{"compound": "Pb4Sn2Se5Te", "space_group": "P3m1", "system": "neutral Se-on-Sn antisite (site 2 of 2), 36-atom cell", "method": "DFT (r2SCAN)", "average displacement of first-nearest-neighbor atoms away from the defect site [angstrom]": 0.184, "maximum atomic displacement in the host lattice [angstrom]": 0.917}
{"compound": "AgAlSeS", "space_group": "I212121", "method": "PET-OMat-S (machine-learned potential)", "remark": "doubtful: the cell is unstable against strain in DFT", "GH [GPa]": 19.35, "polycrystalline Young's modulus (Hill) [GPa]": 52.13, "νH": 0.347, "isotropic aggregate VP [km/s]": 4.346, "polycrystalline transverse sound velocity [km/s]": 2.104, "elastic Debye temperature θD [K]": 246.3}
{"compound": "Hf2FeCu", "space_group": "Fm-3m", "method": "r2SCAN+rVV10", "electronic density of states near the Fermi level (within about 0.2 eV) [states/eV per atom]": 0.657, "Fermi velocity averaged over the Fermi surface [10⁵ m/s]": 3.927, "DOS spin polarization near EF [%]": -5.59, "largest on-site spin moment [μ_B]": 1.505}
{"compound": "Tl2MnCl6", "space_group": "Fm-3m", "method": "vdW-DF-cx", "net magnetic moment μ [μ_B/atom]": 0.33}
{"compound": "Au3In4", "space_group": "I-43d", "method": "HISS", "remark": "doubtful", "electronic density of states near the Fermi level (within about 0.4 eV) [states/eV per atom]": 0.233}
{"compound": "ZnV2O4", "space_group": "R3m", "system": "neutral v_{O} (site 2 of 4), 28-atom cell", "method": "DFT (r2SCAN)", "net spin magnetisation per cell [μ_B]": 16, "largest on-site spin moment [μ_B]": 1.673}
{"compound": "WPd3Cu2", "space_group": "P4/mmm", "system": "Ag substituting for Cu, 1 in 8", "method": "DFT (LDA)", "electronic density of states near the Fermi level (within about 0.4 eV) [states/eV per atom]": 0.653}
{"compound": "Sn3S2Se4", "system": "nanosheet", "method": "DFT-PBEsol", "hole conductivity effective mass (directional harmonic mean) [m₀]": 0.397}
{"compound": "Sc6Ir5Pt(010) surface", "space_group": "Cmmm", "system": "13.3 Å film", "method": "hybrid DFT (HSE06)", "remark": "doubtful: it includes the strain energy of another functional's geometry", "surface formation energy [J m-2]": 2.20}
{"compound": "SrMg2Pt(001) surface", "space_group": "Cmcm", "system": "8.1 Å film", "method": "vdW-DF-C09", "work function Φ [eV]": 2.56}
{"compound": "orthorhombic SrSnO3", "space_group": "Pnma", "system": "Ba_{Sr}, 1 in 8", "method": "optB88-vdW", "remark": "doubtful: it includes the strain energy of another functional's geometry", "ΔE_sub [eV]": 0.31}
{"compound": "thortveitite-type Sc2Ge2O7", "space_group": "C2/m", "system": "Ti substituting for Sc, 1 in 6", "method": "DFT (r2SCAN)", "net spin magnetisation per cell [μ_B]": 1, "largest on-site spin moment [μ_B]": 0.699}